Calculated properties

- C10H10N6 (space group P-1): r2SCAN+rVV10 ΔE_hull 292 meV per atom, cohesive energy E_c 4.88 eV atom⁻¹, crystallographic density D_x 1.45 g/cm³